Computed values

* Ru3 Si4 W1 [R3]: r²SCAN+D3(BJ) mean density of states in a window of roughly ±0.2 eV centred on EF 0.520 states/eV per atom
* TaRu2Al [I-4m2]: rev-vdW-DF2 mean density of states in a window of roughly ±0.2 eV centred on EF 0.546 states/eV per atom, Fermi velocity averaged over the Fermi surface 4.097 10⁵ m/s
* P1 Se4 Zn2 [I-42m]: HSE06 mean density of states in a window of roughly ±0.2 eV centred on EF 0.380 states/eV per atom
* Au3 F2 S1 [Immm], +2.4% axial strain along [100] at fixed cross-section: vdW-DF2 mean density of states in a window of roughly ±0.2 eV centred on EF 0.298 states/eV per atom, elastic strain energy 2.380 meV per atom, uniaxial stress (+ tensile, − compressive) 1.583 GPa
* Co3 Ga4 Ti1 [P4/mmm], at the lattice parameters of MnCo3Ga4: LDA (remark: doubtful: a control may not isolate what it is meant to, or may not be quite as described) mean density of states in a window of roughly ±0.2 eV centred on EF 0.649 states/eV per atom
* Ag2 Sc1 Zn3 [P6/mmm], at the lattice parameters of ScPd2Zn3: HSE06 mean density of states in a window of roughly ±0.2 eV centred on EF 0.361 states/eV per atom
* Ag1 Rh2 Ru1 [P4/mmm]: GGA-PBEsol mean density of states in a window of roughly ±0.2 eV centred on EF 0.889 states/eV per atom, Fermi velocity averaged over the Fermi surface 4.660 10⁵ m/s, polycrystalline shear modulus in the Voigt-Reuss-Hill approximation 118.8 GPa, Young's modulus E in the Hill approximation 304.4 GPa, C11 465.7 GPa, C12 96.77 GPa
* Ti2TaNbC4 [Pmm2]: WC mean density of states in a window of roughly ±0.2 eV centred on EF 0.300 states/eV per atom
* Cu1 Sn1 [P21/m]: r²SCAN mean density of states in a window of roughly ±0.2 eV centred on EF 0.312 states/eV per atom, Fermi velocity averaged over the Fermi surface 11.54 10⁵ m/s
* Ca1 Ga1 Pd1 Sr1 [Amm2]: HISS mean density of states in a window of roughly ±0.2 eV centred on EF 0.476 states/eV per atom, Fermi velocity averaged over the Fermi surface 5.817 10⁵ m/s
* Cu1 Mg2 Ni1 [P4/mmm]: r²SCAN mean density of states in a window of roughly ±0.2 eV centred on EF 0.443 states/eV per atom, Fermi velocity averaged over the Fermi surface 6.410 10⁵ m/s, direction-averaged ωp 6.864 eV, ħω_p,ab 6.750 eV, ħω_p,c 7.086 eV, direction-averaged ρλ 8.323 10⁻¹⁶ Ω m²
* 1T-niobium diselenide [P-3m1], at 8 gigapascals: r²SCAN+D3(BJ) mean density of states in a window of roughly ±0.2 eV centred on EF 0.493 states/eV per atom, Fermi velocity averaged over the Fermi surface 5.571 10⁵ m/s
* Ta2 Ti1 W4 [R-3m]: r²SCAN+SOC mean density of states in a window of roughly ±0.2 eV centred on EF 0.930 states/eV per atom
* Ti4RuCu3 [P4mm]: LAK mean density of states in a window of roughly ±0.2 eV centred on EF 0.798 states/eV per atom
* Fe1 Ni1 Pt2 [P4/mmm]: optPBE-vdW mean density of states in a window of roughly ±0.2 eV centred on EF 0.935 states/eV per atom, Fermi velocity averaged over the Fermi surface 2.957 10⁵ m/s, electron spin polarization in an energy window around EF -60.24 %, highest spin moment of any atom 3.126 Bohr magnetons
* Al1 Cu1 Pd2 [P4/mmm]: r²SCAN mean density of states in a window of roughly ±0.2 eV centred on EF 0.192 states/eV per atom, Fermi velocity averaged over the Fermi surface 7.236 10⁵ m/s, direction-averaged ωp 4.927 eV, ħω_p,ab 4.294 eV, ħω_p,c 5.995 eV, direction-averaged ρλ 17.41 10⁻¹⁶ Ω m²
* N4 Nb1 Ti1 V2 [P3m1]: HSE06 mean density of states in a window of roughly ±0.2 eV centred on EF 0.320 states/eV per atom
* WMoN [P4/nmm]: vdW-DF2 mean density of states in a window of roughly ±0.2 eV centred on EF 0.483 states/eV per atom
* AlB2-type titanium diboride [P6/mmm], +1.2% biaxial strain parallel to (10-10): HSEsol mean density of states in a window of roughly ±0.2 eV centred on EF 0.100 states/eV per atom, elastic strain energy 5.112 meV per atom, average in-plane normal stress (+ tensile, − compressive) 8.056 GPa
* Ca1 Ir1 La2 [R3m]: optB88-vdW mean density of states in a window of roughly ±0.2 eV centred on EF 1.104 states/eV per atom, Fermi velocity averaged over the Fermi surface 2.864 10⁵ m/s
* Al1 Cu4 Mg3 [P4/mmm], at the lattice parameters of Mg3Rh4Al: r²SCAN+D3(BJ)-ATM+SOC mean density of states in a window of roughly ±0.2 eV centred on EF 0.245 states/eV per atom
* Cu1 In4 Rh3 [P4/mmm]: HSE06 mean density of states in a window of roughly ±0.2 eV centred on EF 0.239 states/eV per atom, polycrystalline shear modulus in the Voigt-Reuss-Hill approximation 54.36 GPa, Young's modulus E in the Hill approximation 144.8 GPa, C11 202.0 GPa, C12 123.7 GPa, C13 114.5 GPa
* Ba1 Ni2 P4 [I4/mmm]: r²SCAN mean density of states in a window of roughly ±0.2 eV centred on EF 0.393 states/eV per atom
* Al1 C1 W2 [P63/mmc]: LDA mean density of states in a window of roughly ±0.2 eV centred on EF 0.638 states/eV per atom
* MnCuZn6 [P4/mmm], -1% biaxial strain in the (001) plane: GGA-PBEsol (remark: doubtful: it relaxed to a cell whose proportions differ from the given one's by over 8%) mean density of states in a window of roughly ±0.2 eV centred on EF 0.434 states/eV per atom, electron spin polarization in an energy window around EF -38.36 %, highest spin moment of any atom 2.933 Bohr magnetons, elastic strain energy 0.732 meV per atom, average in-plane normal stress (+ tensile, − compressive) -0.888 GPa
* Cr1 Ta5 [C2/m], uniaxial [001] strain of -1%: GGA-PBEsol mean density of states in a window of roughly ±0.2 eV centred on EF 1.210 states/eV per atom, elastic strain energy 1.000 meV per atom, uniaxial stress (+ tensile, − compressive) -1.923 GPa
* Ca1 Ge2 Pt1 Si1 [I4mm], (110) plane strained biaxially by +2.4%, remaining dimensions unchanged: SCAN+rVV10 mean density of states in a window of roughly ±0.2 eV centred on EF 0.310 states/eV per atom, elastic strain energy 14.54 meV per atom, average in-plane normal stress (+ tensile, − compressive) 5.122 GPa
* Ca2 In1 Pd2 [Immm], at the lattice parameters of Ca2Pd2Ag: GGA-PBEsol mean density of states in a window of roughly ±0.2 eV centred on EF 0.556 states/eV per atom, direction-averaged ωp 5.105 eV, direction-averaged ρλ 12.64 10⁻¹⁶ Ω m²
* Ir3 Pt1 [P4/mmm]: LDA mean density of states in a window of roughly ±0.2 eV centred on EF 0.990 states/eV per atom, Fermi velocity averaged over the Fermi surface 5.185 10⁵ m/s
* LaInSi2 [P-3m1], -4.5% biaxial strain in the (11-20) plane, other dimensions held: r²SCAN+SOC mean density of states in a window of roughly ±0.2 eV centred on EF 0.271 states/eV per atom, elastic strain energy 53.84 meV per atom, average in-plane normal stress (+ tensile, − compressive) -8.960 GPa
* Ba1 Fe2 N6 Sr1 [Fm-3m]: HSE06 mean density of states in a window of roughly ±0.2 eV centred on EF 0.234 states/eV per atom, electron spin polarization in an energy window around EF -48.40 %, highest spin moment of any atom 2.541 Bohr magnetons
* Co1 In2 Ni1 [P4/mmm]: r²SCAN+rVV10 mean density of states in a window of roughly ±0.2 eV centred on EF 0.424 states/eV per atom, Fermi velocity averaged over the Fermi surface 6.215 10⁵ m/s, electron spin polarization in an energy window around EF -21.39 %, highest spin moment of any atom 1.200 Bohr magnetons